Computed values

MACE-MPA-0 (machine-learned potential) run on Nb5SeO [Cmmm] (remark: doubtful: it includes the strain energy of another functional's geometry) finished: energy of mixing from Nb5O2 and Nb5Se2 in the I4/mmm structure = 76.93 meV/atom